Computed values

At the r²SCAN level, CaSi2O5 [No. 2] shows a bulk modulus of 136 GPa. In the lab, CaSi2O5 (titanite structure, A2/a, C2/c) shows a bulk modulus of 178.2 GPa (isothermal, high-pressure phase, K' fixed at 4, high-pressure X-ray diffraction).
According to r²SCAN+rVV10, K4Ba8SbAs3O4 [No. 25] has a net moment of 0.00 μB/atom.
At the HSE level, Ca4GdO4N [I4/m] shows a calculated least direct gap of 2.39 eV and a calculated band gap with spin-orbit coupling of 2.39 eV.
At the r²SCAN level, the (101) Ti6Ru3ZnAl2 surface [No. 139] shows a work function of 3.99 eV.